HSE06 gives monoclinic calcium thulium selenide (CaTm$_2$Se$_4$) [P2/m, #10] an E$_{form}$ of -2.14 eV atom⁻¹.

r2SCAN gives Pd3Au5 [P-4m2] a calculated band gap of 0.00 eV.

r2SCAN predicts that tetragonal lithium nickel phosphide (LiNi$_2$P$_2$) [I4/mmm, #139] has an elongation of the equilibrium crystal shape of 1, a flatness of the crystal's equilibrium form of 1.09, a dominant facet family's share of the equilibrium crystal shape (ECS) area of 53 %, a Wulff-averaged surface energy of 0.97 J/m², a formation energy ΔE$_f$ for a 5 nm crystallite of -0.549 eV atom⁻¹ and a Wulff shape sphericity Ψ of 0.93.

r2SCAN predicts that a (110)-oriented surface of monoclinic magnesium platinum germanide (Mg$_2$PtGe$_2$) [C2/m, #12] has a workfunction of 3.54 eV.